DFT results

## NiSn3(0001) slab (P6_3/m, No. 176), 4.0 Å film
PBEsol results
work function: 4.28 eV

## WAgCu, thin film exposing the (100) face, about 11 Å thick, with Ni for the outermost Ag
HSE06 results
work function: 4.55 eV

## Ca2Ir2Ni(100) slab (Immm, No. 71), 10.8 Å film
v2-sregTM results
work function: 3.43 eV

## FeZn2(001) slab (I4_1/amd, No. 141), 10.9 Å film
HSEsol results
remark: doubtful
work function: 4.37 eV

## TiAgZnIn(110) slab (P4mm, No. 99), 8.4 Å film
HSE06 results
work function: 4.24 eV

## CeIrGe3(100) slab (I4mm, No. 107), 4.4 Å film
HSE06 results
remark: doubtful
work function: 4.59 eV

## VHfTaC3(110) slab (I4mm, No. 107), 4.4 Å film
HSE03 results
work function: 3.27 eV

## TaRu5Si4 (P4/mmm), (101) surface, 11.4 Å film
HSE06 results
work function: 4.41 eV

## YRu2GeSi, (100) film, about 8 Å thick, with Ni for the outermost Ru
HSE06 results
remark: doubtful
work function: 3.99 eV

## VW2Ge3Si3(110) slab (I4mm, No. 107), 9.1 Å film
vdW-DF-cx results
work function: 4.43 eV

## PdNi2Al3 (P4/mmm), (110) surface, 8.2 Å film
PBEsol results
work function: 4.79 eV

## Zr5Ni2(100) slab (C2/c, No. 15), 7.6 Å film
TM results
work function: 3.03 eV

## Sc2BiO2 (I4/mmm), (101) surface, 3.5 Å film
WC results
remark: doubtful
work function: 3.46 eV

## IrRh3(111) slab (Pm-3m, No. 221), 4.4 Å film
r2SCAN+SOC results
work function: 5.29 eV

## Mg4YPt2(001) slab (P4_2/mnm, No. 136), 11.1 Å film
HSE06 results
work function: 3.82 eV

## Ba5Zn4Ga(110) slab (P4/mmm, No. 123), 8.5 Å film
r²SCAN results
work function: 2.51 eV

## NiSnBi, thin film exposing the (11-20) face, about 8 Å thick (on the ordered crystal's own axes), with In for the outermost Sn
optPBE-vdW results
work function: 4.52 eV

## Ta2Ru(110) slab (P4/mmm, No. 123), 6.7 Å film
HSE06 results
work function: 4.64 eV

## Ni2CuAl2(11-20) slab (R3m, No. 160), 9.3 Å film
HSE06 results
work function: 4.36 eV

## Y2RhSi2, thin film exposing the (100) face, about 13 Å thick (on the ordered crystal's own axes), with La for the outermost Y
AM05 results
work function: 2.48 eV

## ordered Ta0.5Nb0.5N(11-20) slab (P-6m2, No. 187), 8.8 Å film
r²SCAN results
work function: 4.39 eV

## Sc2FeC2(001) slab (C2/m, No. 12), 10.8 Å film
r²SCAN results
work function: 3.05 eV

## Au3AgIn5(100) slab (I-4m2, No. 119), 9.2 Å film
r²SCAN results
work function: 4.26 eV

## USbTe(100) slab (P4/nmm, No. 129), 4.2 Å film
PBEsol+SOC results
remark: doubtful: the run may have ended in a false, metastable or unconverged electronic or spin state
work function: 4.39 eV

## ordered Hf0.6Ti0.4S0.8Se1.2, point defect Ga_Ti (next to 1 S and 5 Se) in a sheet, 1 in 4
PBEsol results
work function: 5.91 eV

## Ta2NbCN2 (P3m1), (11-20) surface, 8.9 Å film
optB88-vdW results
work function: 4.10 eV

## TaPt3Ni (C2/c), (001) surface, 4.4 Å film
PBEsol results
work function: 5.24 eV

## V11Fe(001) slab (Immm, No. 71), 12.4 Å film
r2SCAN+rVV10 results
work function: 4.98 eV

## MnAu2Ag(100) slab (I-4m2, No. 119), 4.0 Å film
HSEsol results
work function: 4.55 eV

## WFePt2(100) slab (I4/mmm, No. 139), 3.8 Å film
vdW-DF-C09 results
work function: 4.88 eV

## CaRhBi (Pnma), (100) surface, 7.3 Å film
HSE06 results
remark: doubtful: this k-mesh is coarse for a metal
work function: 3.90 eV

## SrRuZnP (P4/nmm), (100) surface, 11.8 Å film
r²SCAN results
work function: 3.51 eV